Computed values

Formula	Case	Functional	Remark	Result
clean monoclinic HfO2(001) surface	C atom (in C4H10Al; bonded to 2 H, C and Al) of reacted AlEt3 (split into C4H10Al (on Hf and O) and C2H5 (on Hf)), coverage 0.95 × 10¹⁴ cm⁻²	HSE06 ΔSCF on r²SCAN+rVV10 geometries	not checked against measurements; the surface is metastable, as it has a lower form; other products may be lower	C 1s binding energy minus that of C with bonds to 2 H, C and Al in triethylaluminium vapour -0.54 eV
amorphous SiO2 with 4.1 OH per nm²	C atom (in C7H9O2Si; bonded to H and 2 C; one of 5 alike) of the adsorbed product of the step O-SiPh(OMe)2* + H2O → O-SiPh(OH)(OMe)* + MeOH (earlier: SiPh(OMe)3 binds at O-H and loses OMe as MeOH), coverage 0.69 per nm²	HSE06 ΔSCF on r²SCAN+rVV10 geometries	not checked against measurements; one small patch, and a learned potential made the glass; the surface is metastable, as it has a lower form; the product may have lower forms	core-level C 1s binding-energy shift (relative to C bonded to H and 2 C in gaseous SiPh(OMe)3, a mean over 2 such atoms) -0.33 eV
hydroxyl-terminated α-Al2O3(0001) at a bridging OH coverage of 15.3 nm⁻²	C atom (in C2CoO2; bonded to O and Co; one of 2 alike) of the adsorbed product of the step O-H* + CoCp(CO)2 → O-Co(CO)2* + CpH, coverage 0.73 × 10¹⁴ cm⁻²	PBEsol ΔSCF on r²SCAN+rVV10 geometries	not checked against measurements; the product may have lower forms; less sure, as electrons probably drifted into a level that the hole pulls down	core-level C 1s binding-energy shift (relative to C bonded to O and Co in gaseous CoCp(CO)2) -1.57 eV
bare (0001)-oriented cobalt surface	C atom (in C11H10Co2O5; bonded to O and Co, and to 3 Co of the surface; one of 3 alike) of the adsorbed product of the step CCTBA → CO* + C11H10Co2O5* (CCTBA dissociates at its Co-C bond), coverage 1.19 × 10¹⁴ cm⁻²	PBEsol ΔSCF on r²SCAN+rVV10 geometries	not checked against measurements; the product may have lower forms	core-level C 1s binding-energy shift (relative to C bonded to O and Co in gaseous CCTBA, a mean over 6 such atoms, after adding the adsorbate-free surface's work function) -2.50 eV